[transition-state theory on r2SCAN+rVV10] amorphous Al2O3 with 7.2 OH per nm², (cyclopentadienyl)trimethoxohafnium adsorbed, 1.11 nm² cell (remark: not checked against measurements; one patch of a glass that a learned potential made; the slab has a lower form): Arrhenius activation energy Ea,des for desorption of the intact molecule, T = 250 °C = 1.91 eV, log10(A_des / s⁻¹) for molecular desorption at 250 °C = 22.8, log10 of the first-order rate constant for molecular desorption in s⁻¹ at 150 °C = 0.0, log10 of the first-order rate constant for molecular desorption in s⁻¹ at 250 °C = 4.4, log10 of the first-order rate constant for molecular desorption in s⁻¹ at 350 °C = 7.3, log10 of the first-order rate constant for molecular desorption in s⁻¹ at 450 °C = 9.4
[HISS] an O vacancy near the interface of monoclinic HfO2(001) on amorphous SiO2, 2.5 Å into the monoclinic HfO2 from interface 1, total charge 0, reaction: among the atoms of the O vacancy + H2, a step that breaks Hf-H and forms Hf-H and Hf-H (remark: one path at one site in one model; the start was held apart, and is no minimum; the path dips below its end; the products have a lower arrangement; not checked against measurements): total-energy change from initial to final state = -1.00 eV
[r2SCAN+rVV10] 4L-MoS2 (AbA CaC AcA CbC), stacking sequence read from the bottom up, capital letters denote anions: interplanar spacing across the van der Waals gap between layers 1 and 2 from the bottom = 3.100 Å, interplanar spacing across the van der Waals gap between layers 2 and 3 from the bottom = 3.113 Å, interplanar spacing across the van der Waals gap between layers 3 and 4 from the bottom = 3.100 Å
[r2SCAN-D4//ωB97X-D3(BJ)] gaseous YCl3(OH2), name: aquatrichloroyttrium (remark: not checked against measurements): vertical ionization energy = 10.20 eV, adiabatic IP = 9.80 eV, vertical electron affinity EA_v = 0.65 eV, adiabatic electron affinity (AEA) = 0.88 eV, negative-ion vertical detachment energy = 1.49 eV
[HSE06 on r2SCAN geometries] amorphous InGaZnO4 of low density (5.53 g/cm³), Zn atom (bonded to 4 O; 2.87 Å from the defect) at interstitial H (charge +1; as a hydroxyl; nearest metals Ga at 2.4 Å, In at 2.7 Å, Ga at 2.8 Å, Zn at 2.9 Å and In at 3.5 Å) (remark: such values missed their lab check; a learned potential made the glass): zinc-67 quadrupolar coupling C_Q = 26.6 MHz
[ωB97M-V//ωB97X-D3(BJ)] gas-phase ion-pair formation e⁻ + InH(NEt2) → In(NEt2)⁺ + H⁻ + e⁻ (remark: not checked against measurements): thermodynamic threshold energy at 0 K = 7.04 eV
[optB88-vdW//rev-vdW-DF2] reaction NbCp(CO)* → Nb(Cp)* + CO* on Si-terminated NbSi2(10-12) (remark: this method puts whole depositions too far uphill; the surface itself rearranges): reaction energy for separately adsorbed reactants and products = -0.08 eV
[PBE0-D3(BJ)/SMD//B3LYP-D4 with 12 explicit outer waters] anation of aqueous [Co(H2O)6]²⁺ by I⁻ yielding [CoI(H2O)5]⁺ + H2O (remark: the same calculation in ωB97M-V/SMD missed its lab check; the method's mean absolute error on like measurements is 2.2 log units): common logarithm of the equilibrium binding constant at 25 °C = -0.1
[HSE06 on r2SCAN geometries] amorphous In-Ga-Zn oxide (In:Ga:Zn = 3:1:1), In atom (with a share of the trapped electrons; neighbours O at 2.15 and 2.18 Å; nearest metal Zn at 2.85 Å; 1.23 Å from the defect) at an O vacancy (charge 0; the missing O was bonded to 1 In and 3 Zn; nearest metals In at 1.2 Å, Zn at 2.0 Å, Zn at 2.4 Å, Zn at 2.8 Å and Zn at 3.3 Å) (remark: such values missed their lab check, which had only other elements; a learned potential made the glass; the sign means little, as η is near 1): ¹¹⁵In nuclear quadrupole coupling constant (C_Q) = 461 MHz, η (EFG) = 0.96
[HSE06 on r2SCAN+rVV10 geometries] La–Ge co-doped polar o-phase ZrO2 (Pca2_1) with La on 6.25% and Ge on 3.12% of cation sites, compensated by vacancies on 1.56% of O sites, zero external stress, single Zr29La2GeO63 SQS cell, concerted ferroelectric switching by O migration across the cation layers via Pbcm: calculated band gap (at the transition state) = 4.91 eV
[rev-vdW-DF2 with HSE06 band edges] disilicon dinitride oxide in Cmc2_1, #36, aluminum on the silicon site, each chemical potential set to the energy per atom of the pure element (remark: not checked against measurements): defect formation energy E^f for a mid-gap Fermi level = -0.37 eV, most stable charge state with the Fermi level at midgap = -1 e
[r2SCAN+rVV10] Al/Ta co-substituted Pca2₁ ZrO2 (Al on 3.12% of cation sites, Ta on 3.12% of cation sites), stress-free, one SQS (Zr30AlTaO64), homogeneous switching, polar layers become spacers and spacers become polar (remark: not checked against measurements): energy difference between the reversed and initial states at fixed dopant positions = -2.1 meV per formula unit, c-axis spontaneous polarization, half the polarization change on switching = 50.6 μC cm⁻²
[r2SCAN+rVV10//rev-vdW-DF2] AlF on Ir(211), in-plane cell area 1.09 nm² (remark: not checked against measurements): E_ads per adsorbate at 0.9 nm⁻² (average, negative = bound) = -4.81 eV, E_ads per adsorbate at 5.5 nm⁻² (average, negative = bound) = -4.99 eV, E_ads per adsorbate at 6.4 nm⁻² (average, negative = bound) = -4.85 eV, E_ads per adsorbate at 11.0 nm⁻² (average, negative = bound) = -4.61 eV, E_ads per adsorbate at 11.9 nm⁻² (average, negative = bound) = -4.47 eV, E_ads per adsorbate at 12.8 nm⁻² (average, negative = bound) = -4.34 eV
[r2SCAN+rVV10] ferroelectric Pca2_1 Hf0.5Zr0.5O2(111) film sandwiched between Ru(0001) electrodes under short-circuit conditions, 6 cation planes thick, ordered alloy, hcp Ru strained to fit the film, abrupt single-domain model, polarization counted from cubic fluorite, polarized from bottom to top, with one added O atom in the top electrode, one per 45 Å², neutral cell, planes counted from the interface that the polarization points away from (remark: not checked against measurements): cation ⟨q_Bader⟩ in cation layer 1 = 2.57 e, cation ⟨q_Bader⟩ in cation layer 2 = 2.67 e, cation ⟨q_Bader⟩ in cation layer 3 = 2.67 e, cation ⟨q_Bader⟩ in cation layer 4 = 2.67 e, cation ⟨q_Bader⟩ in cation layer 5 = 2.67 e, cation ⟨q_Bader⟩ in cation layer 6 = 2.53 e
[RPBE//r2SCAN+rVV10] otherwise hydrogen-covered silicon (001)-(2×1) surface with SB steps in the nonrebonded configuration, reaction Cl* + H* → HCl(g) (recombinative desorption) at two neighbouring atoms of a step's edge (Si-Cl and Ge-H), A = 4.73 nm² per surface cell (remark: not checked against measurements; a state with two lone dangling bonds may have a lower, spin-polarized form; its electronic state is in doubt): overall reaction energy, products separated = 2.23 eV
[RPBE//rev-vdW-DF2] the reaction MoO2Cl2* → MoO2Cl* + Cl* on Mo(110) precovered with 7.1 NH per nm², 1.12 nm² cell (remark: the layer rearranges into a higher form than its reference, and a lower one may exist; an adsorbed state may be short-lived; it may split as it lands; the layer has a lower arrangement that the search missed; the search may have missed a lower arrangement of the layer): activation energy from the adsorbed reactant = 0.18 eV